{"formula": "wurtzite CdS", "case": "W incorporated on the Cd sublattice (W_Cd)", "xc": "r2SCAN+rVV10", "remark": "this charge state isn't settled", "nearest-neighbor W-S distance (charge state +1) [Å]": 2.35, "W displacement from the ideal lattice site, charge state +1 [Å]": 0.10}
{"formula": "1T-HfS2", "sg": "P-3m1", "case": "W incorporated on the Hf sublattice (W_Hf)", "xc": "DFT-HSE06", "nearest-neighbor W-S distance (charge state +2) [Å]": 2.29, "W displacement from the ideal lattice site, charge state +2 [Å]": 0.29, "nearest-neighbor W-S distance (charge state +1) [Å]": 2.29, "W displacement from the ideal lattice site, charge state +1 [Å]": 0.14, "nearest-neighbor W-S distance (charge state 0) [Å]": 2.45, "W displacement from the ideal lattice site, charge state 0 [Å]": 0.00}